Calculated properties

RhAl₃ (space group No. 63) was studied in PBEsol+DMFT, where its largest long-lived d-shell local moment in the paramagnetic state equals 0.000 Bohr magnetons, its maximum short-time (τ = 0) d-shell moment equals 1.121 Bohr magnetons and its quasiparticle mass enhancement equals 1.029.

Within PBEsol+DMFT, RuGa₂ (space group No. 70) (at 9 GPa) is found to have a largest long-lived d-shell local moment in the paramagnetic state of 0.039 Bohr magnetons and a maximum short-time (τ = 0) d-shell moment of 1.447 Bohr magnetons.

Within PBEsol+DMFT, LaPd₄Zn (space group No. 65) is found to have a largest long-lived d-shell local moment in the paramagnetic state of 0.004 Bohr magnetons, a maximum short-time (τ = 0) d-shell moment of 0.609 Bohr magnetons and a quasiparticle mass enhancement of 1.006.

Within PBEsol+DMFT, TiIr (space group No. 63) is found to have a largest long-lived d-shell local moment in the paramagnetic state of 0.207 Bohr magnetons, a maximum short-time (τ = 0) d-shell moment of 1.591 Bohr magnetons and a quasiparticle mass enhancement of 1.142.

ZrTi₂Mo (space group No. 123) was studied in PBEsol+DMFT, where its largest long-lived d-shell local moment in the paramagnetic state equals 0.163 Bohr magnetons, its maximum short-time (τ = 0) d-shell moment equals 1.757 Bohr magnetons and its quasiparticle mass enhancement equals 1.121.

Within PBEsol+DMFT, PdCuBiO (space group No. 129) is found to have a largest long-lived d-shell local moment in the paramagnetic state of 0.253 Bohr magnetons, a maximum short-time (τ = 0) d-shell moment of 0.811 Bohr magnetons and a quasiparticle mass enhancement of 1.371.

TiTaWGa (space group F-43m) was studied in PBEsol+DMFT, where its largest long-lived d-shell local moment in the paramagnetic state equals 0.075 Bohr magnetons, its maximum short-time (τ = 0) d-shell moment equals 1.589 Bohr magnetons and its quasiparticle mass enhancement equals 1.045.

Within PBEsol+DMFT, CrCo₂In Heusler alloy is found to have a largest long-lived d-shell local moment in the paramagnetic state of 3.169 Bohr magnetons and a maximum short-time (τ = 0) d-shell moment of 3.504 Bohr magnetons.

Within PBEsol+DMFT, YNi₂GeP (space group No. 107) is found to have a largest long-lived d-shell local moment in the paramagnetic state of 0.039 Bohr magnetons, a maximum short-time (τ = 0) d-shell moment of 0.972 Bohr magnetons and a quasiparticle mass enhancement of 1.160.

TiCoSi (space group No. 189) (-1.2% uniaxial strain along [11-20]) was studied in PBEsol+DMFT, where its largest long-lived d-shell local moment in the paramagnetic state equals 0.160 Bohr magnetons, its maximum short-time (τ = 0) d-shell moment equals 1.608 Bohr magnetons and its quasiparticle mass enhancement equals 1.282.

YScIrNi (space group No. 216) was studied in PBEsol+DMFT, where its largest long-lived d-shell local moment in the paramagnetic state equals 0.095 Bohr magnetons, its maximum short-time (τ = 0) d-shell moment equals 0.996 Bohr magnetons and its quasiparticle mass enhancement equals 1.159.

Within PBEsol+DMFT, Co4Cu5 (space group I4/mmm) is found to have a largest long-lived d-shell local moment in the paramagnetic state of 1.106 Bohr magnetons, a maximum short-time (τ = 0) d-shell moment of 1.666 Bohr magnetons and a quasiparticle mass enhancement of 3.100.

Within PBEsol+DMFT, Hf₆NiSb₂ (space group No. 189) is found to have a largest long-lived d-shell local moment in the paramagnetic state of 0.056 Bohr magnetons, a maximum short-time (τ = 0) d-shell moment of 1.079 Bohr magnetons and a quasiparticle mass enhancement of 1.025.

Sr₂MnSnO₆ (space group No. 87) (+2.4% biaxial strain in the (001) plane, other dimensions held) was studied in PBEsol+DMFT, where its largest long-lived d-shell local moment in the paramagnetic state equals 3.007 Bohr magnetons and its maximum short-time (τ = 0) d-shell moment equals 3.204 Bohr magnetons.

Mg₂HfTiO₆ (space group No. 146) (-0.75% uniaxial strain along [0001]) was studied in PBEsol+DMFT, where its largest long-lived d-shell local moment in the paramagnetic state equals 0.000 Bohr magnetons and its maximum short-time (τ = 0) d-shell moment equals 1.159 Bohr magnetons.

Within PBEsol+DMFT, Ta3Mo (space group P2/m) is found to have a largest long-lived d-shell local moment in the paramagnetic state of 0.076 Bohr magnetons, a maximum short-time (τ = 0) d-shell moment of 1.737 Bohr magnetons and a quasiparticle mass enhancement of 1.018.

Hf₃NbC₂N₂ (space group No. 25) was studied in PBEsol+DMFT, where its largest long-lived d-shell local moment in the paramagnetic state equals 0.076 Bohr magnetons, its maximum short-time (τ = 0) d-shell moment equals 1.657 Bohr magnetons and its quasiparticle mass enhancement equals 1.041.

LaMnNbO₆ (space group No. 149) was studied in PBEsol+DMFT, where its largest long-lived d-shell local moment in the paramagnetic state equals 2.945 Bohr magnetons and its maximum short-time (τ = 0) d-shell moment equals 3.147 Bohr magnetons.

V₂TiWS₈ (space group No. 25) was studied in PBEsol+DMFT, where its largest long-lived d-shell local moment in the paramagnetic state equals 0.677 Bohr magnetons, its maximum short-time (τ = 0) d-shell moment equals 1.839 Bohr magnetons and its quasiparticle mass enhancement equals 1.496.

NiCr (space group Pmma) was studied in PBEsol+DMFT, where its largest long-lived d-shell local moment in the paramagnetic state equals 0.369 Bohr magnetons, its maximum short-time (τ = 0) d-shell moment equals 2.054 Bohr magnetons and its quasiparticle mass enhancement equals 1.455.

FeB-type titanium monosilicide (-0.5% biaxial strain in the (001) plane) was studied in PBEsol+DMFT, where its largest long-lived d-shell local moment in the paramagnetic state equals 0.036 Bohr magnetons, its maximum short-time (τ = 0) d-shell moment equals 1.638 Bohr magnetons and its quasiparticle mass enhancement equals 1.135.

Na3NbS2Se2 (space group Fmm2) was studied in PBEsol+DMFT, where its largest long-lived d-shell local moment in the paramagnetic state equals 0.000 Bohr magnetons and its maximum short-time (τ = 0) d-shell moment equals 1.652 Bohr magnetons.

CaRu₂Ga₃ (space group No. 191) was studied in PBEsol+DMFT, where its largest long-lived d-shell local moment in the paramagnetic state equals 0.229 Bohr magnetons, its maximum short-time (τ = 0) d-shell moment equals 1.458 Bohr magnetons and its quasiparticle mass enhancement equals 1.302.

Within PBEsol+DMFT, Ti₆SeO₅ (space group No. 189) is found to have a largest long-lived d-shell local moment in the paramagnetic state of 0.000 Bohr magnetons and a maximum short-time (τ = 0) d-shell moment of 1.486 Bohr magnetons.

TiOsIn₂ (space group No. 216) was studied in PBEsol+DMFT, where its largest long-lived d-shell local moment in the paramagnetic state equals 0.035 Bohr magnetons, its maximum short-time (τ = 0) d-shell moment equals 1.605 Bohr magnetons and its quasiparticle mass enhancement equals 1.078.

Nb₂Ta (space group No. 12) (+0.5% uniaxial strain along [100]) was studied in PBEsol+DMFT, where its largest long-lived d-shell local moment in the paramagnetic state equals 0.161 Bohr magnetons, its maximum short-time (τ = 0) d-shell moment equals 1.737 Bohr magnetons and its quasiparticle mass enhancement equals 1.078.

Within PBEsol+DMFT, NbPtAl₂ (space group No. 123) is found to have a largest long-lived d-shell local moment in the paramagnetic state of 0.103 Bohr magnetons, a maximum short-time (τ = 0) d-shell moment of 1.712 Bohr magnetons and a quasiparticle mass enhancement of 1.081.

Within PBEsol+DMFT, PdPt2Te3Se3 (space group R3) is found to have a largest long-lived d-shell local moment in the paramagnetic state of 0.047 Bohr magnetons, a maximum short-time (τ = 0) d-shell moment of 0.876 Bohr magnetons and a quasiparticle mass enhancement of 1.017.

Mg₂CoZn₃ (space group No. 166) was studied in PBEsol+DMFT, where its largest long-lived d-shell local moment in the paramagnetic state equals 0.231 Bohr magnetons, its maximum short-time (τ = 0) d-shell moment equals 1.333 Bohr magnetons and its quasiparticle mass enhancement equals 1.362.

NiPt₃ (space group No. 47) was studied in PBEsol+DMFT, where its largest long-lived d-shell local moment in the paramagnetic state equals 0.374 Bohr magnetons, its maximum short-time (τ = 0) d-shell moment equals 1.056 Bohr magnetons and its quasiparticle mass enhancement equals 1.347.

K₂HfRuO₆ (space group No. 225) (on the lattice of K2NbRuO6) was studied in PBEsol+DMFT, where its largest long-lived d-shell local moment in the paramagnetic state equals 1.059 Bohr magnetons, its maximum short-time (τ = 0) d-shell moment equals 1.950 Bohr magnetons and its quasiparticle mass enhancement equals 1.895.

MoPtAl2 (space group P4/mmm) was studied in PBEsol+DMFT, where its largest long-lived d-shell local moment in the paramagnetic state equals 0.400 Bohr magnetons, its maximum short-time (τ = 0) d-shell moment equals 1.792 Bohr magnetons and its quasiparticle mass enhancement equals 1.315.